According to r2SCAN+rVV10, Cs₄AsBr in C2/c has a mean Bader charge (Cs) of 0.67 e, a mean Bader charge (As) of -1.85 e and a mean Bader charge (Br) of -0.84 e.
At the DFT-r2SCAN level, Hf₄InAl in C2/m shows a mean Bader charge (Hf) of 0.46 e, a mean Bader charge (In) of -1.01 e and a mean Bader charge (Al) of -0.81 e.
At the DFT-r2SCAN level, Ni₂₁InB₂₀ in Pm3̄m shows a mean Bader charge (Ni) of 0.22 e, a mean Bader charge (In) of 0.61 e and a mean Bader charge (B) of -0.26 e.
At the r2SCAN+rVV10 level, GeTeSe in P2₁/m shows a mean Bader charge (Ge) of 0.63 e, a mean Bader charge (Te) of -0.05 e and a mean Bader charge (Se) of -0.58 e.
At the DFT-r2SCAN level, Sc₂FeZn in P4/mmm shows a mean Bader charge (Sc) of 1.40 e, a mean Bader charge (Fe) of -1.52 e and a mean Bader charge (Zn) of -1.28 e.
According to DFT-r2SCAN, V₆FeSn in Pm3̄ has a mean Bader charge (V) of 0.39 e, a mean Bader charge (Fe) of -1.10 e and a mean Bader charge (Sn) of -1.27 e.
According to DFT-r2SCAN, PrSeF in P4/nmm has a mean Bader charge (Pr) of 2.09 e, a mean Bader charge (Se) of -1.23 e and a mean Bader charge (F) of -0.86 e.
At the DFT-r2SCAN level, HfRh₆SiP₃ in P6̄ shows a mean Bader charge (Hf) of 1.93 e, a mean Bader charge (Rh) of -0.36 e, a mean Bader charge (Si) of 0.71 e and a mean Bader charge (P) of -0.17 e.
According to r2SCAN+rVV10, Pr(HPO3)(H2PO2)·2H2O in P212121 has a mean Bader charge (Pr) of 2.38 e, a mean Bader charge (H) of 0.11 e, a mean Bader charge (P) of 3.56 e and a mean Bader charge (O) of -1.47 e.
At the r2SCAN+rVV10 level, La₆As₂TeSe₃ in C2/m shows a mean Bader charge (La) of 1.58 e, a mean Bader charge (As) of -1.82 e, a mean Bader charge (Te) of -1.39 e and a mean Bader charge (Se) of -1.48 e.
According to DFT-r2SCAN, Pt₅GaSn in P4/mmm has a mean Bader charge (Pt) of -0.41 e, a mean Bader charge (Ga) of 1.04 e and a mean Bader charge (Sn) of 1.04 e.
At the DFT-r2SCAN level, Sc₂NiGa₃ in Cm shows a mean Bader charge (Sc) of 1.53 e, a mean Bader charge (Ni) of -0.97 e and a mean Bader charge (Ga) of -0.70 e.
At the DFT-r2SCAN level, Ca₃PN in Pnma shows a mean Bader charge (Ca) of 1.40 e, a mean Bader charge (P) of -2.14 e and a mean Bader charge (N) of -2.06 e.
At the DFT-r2SCAN level, Rb₂Cd(CO₃)₂ in R3̄m shows a mean Bader charge (Rb) of 0.87 e, a mean Bader charge (Cd) of 1.48 e, a mean Bader charge (C) of 2.34 e and a mean Bader charge (O) of -1.32 e.
At the DFT-r2SCAN level, Dion–Jacobson RbCa₂Nb₃O₁₀ shows a mean Bader charge (Rb) of 0.90 e, a mean Bader charge (Ca) of 1.65 e, a mean Bader charge (Nb) of 2.86 e and a mean Bader charge (O) of -1.28 e.
At the DFT-r2SCAN level, Nb6Mo5Ir in Immm shows a mean Bader charge (Nb) of 0.75 e, a mean Bader charge (Mo) of -0.53 e and a mean Bader charge (Ir) of -1.86 e.